Calculated properties

At the band alignment (HSE06, as a correction to r²SCAN) level, the (11-20) surface of delafossite AgScO2 (space group R-3m) (against: GaN) shows a HSE06 CBO vs. GaN of 1.21 eV, a HSE06 valence band offset (hole barrier) from GaN of -0.86 eV and a barrier height min(Φe, Φh) from GaN at the HSE06 level of -0.86 eV.
At the band alignment (HSE06, as a correction to r²SCAN) level, Ca4LaO(BO3)3 (010) (space group #8) (remark: a learned potential puts a cut that couldn't be used 0.30 J/m² lower) shows a HSE06 CBO vs. GaN of 2.76 eV, a HSE06 valence band offset (hole barrier) from GaN of 0.11 eV and a HSE06 limiting barrier height from GaN at the most stable surface of 0.11 eV.